DFT results

With r2SCAN, we obtain for cleavage along a (110) plane doped with Ge at Si sites in Si [Fd-3m, no. 227] (1.19 Ge atoms/nm² (1 per 4 primitive surface cells), charge-neutral supercell, cleaved between atomic layers 1.92 Å apart) (remark: not checked against measurements) an E_seg per Ge atom (bulk → relaxed cleavage surface, negative values weaken cohesion) of -0.32 eV, a relative change in relaxed cleavage energy compared with the pristine crystal of -1.8 % and a relaxed cleavage energy (sum over both faces) of 3.41 J m-2.